Computed values

| crystal | space group | system | method | remark | result |
|---|---|---|---|---|---|
| monoclinic La₄PTe₂S | P2/m | (101̄) facet, top layer La, then TeS and, on the other side, top layer La, then PTe | r²SCAN+rVV10 | - | mean surface energy 0.73 J/m²; mean tensile surface stress averaged over directions 1.1 N/m |
| monoclinic Sr₂ZnBiN | P2₁/m | (001) facet, top layer Sr, then Bi, from the bulk band edges | r²SCAN+rVV10 | - | ionization potential 2.45 eV |
| cubic ordered In₀.₂₅Al₀.₇₅P | P4̄3m | O substituting for P (O_P) | HSE06 | - | transition level above valence band (+1/-1) 1.52 eV; transition level below conduction band (+1/-1) 0.89 eV |
| orthorhombic Sc₄S₃ | Cmmm | - | r2SCAN | - | volume 19.1 Å³ per atom |
| orthorhombic CsNbB₂O₆ | Pmn2₁ | B interstitial (Bᵢ) | r²SCAN with HSE06 band edges | further charges may be stable | unpaired electrons (charge +3) 0.00; unpaired electrons (charge +2) 1; unpaired electrons (charge 0) 1 |
| ZnMo2O4 | Fd-3m | (110) surface, ending in MoO1.5 (out of MoO2) over ZnMoO2 and, on the other side, ending in 0.5 O (out of MoO2) over ZnMoO2 | r²SCAN+U | - | mean surface energy 1.82 J/m²; filled surface states above valence top 0.44 eV; empty surface states below conduction bottom 0.88 eV; mean tensile surface stress averaged over directions 0.6 N/m |
| tetragonal AgIn₃P₂Se₂ | P4̄m2 | (114) facet, top layer AgIn₃P₂Se₂, then AgIn₃P₂Se₂, from the bulk band edges | r²SCAN+rVV10 | - | electron affinity 4.87 eV |
| hexagonal Ca₂PdAl₃ | P6₃/mmc | (0001) facet, top layer Ca, then 3 Al | r2SCAN | - | work function 1.56 eV |
| Na2ZrGe2O7 | P-1 | (001) surface, ending in NaO over GeO2, from the bulk band edges | r2SCAN | - | electron affinity 2.56 eV |
| tetragonal ordered Hf₀.₂₅Zr₀.₇₅O₂ | I4̄2m | self-trapped hole (STH) | r2SCAN | - | trapping energy 0.64 eV; level above valence band 2.34 eV; distortion energy 1.70 eV; hopping barrier 0.13 eV |
| monoclinic CuBrCl₄ | C2/c | - | r²SCAN+rVV10 | - | layer net moment 2 μB per formula unit; layer thickness between outermost nuclei 5.18 Å; layer spacing in the crystal 7.90 Å; shortest contact between layers 3.28 Å |
| monoclinic CsOH·3H₂O | P2₁/c | (001) facet, top layer CsH, then O | r²SCAN+rVV10 | - | outer atoms move out from slab middle (Cs) -0.46 Å; outer atoms move out from slab middle (H) 0.03 Å |